ωB97M-V/C-PCM//B3LYP-D4 gives the aqueous oxidation of the Ge-Si bond of Ge(SiH3)(OH)2-SiH3 (a cluster model of SiGe) by HO2⁻ (6 further explicit waters, etchant at 1 mol/L, multistep oxidation) (remark: this method missed its lab check) a Gibbs free energy of the reactant complex relative to the separated reactants at 25 °C of 3.6 kJ mol⁻¹, a relative Gibbs energy of TS1 (Si-O formation, 25 °C, separated reactants taken as zero) of 6.5 kJ mol⁻¹, a ΔG(INT) vs. separated reactants (bond intact, 25 °C) of -4.6 kJ mol⁻¹, a Gibbs energy of the second transition state relative to the separated reactants (Ge-O forms, Ge-Si breaks, O-O breaks and H transfer, 25 °C) of 5.7 kJ/mol and a free energy of the product complex with respect to the isolated reactants at 25 °C of -463.7 kJ mol⁻¹.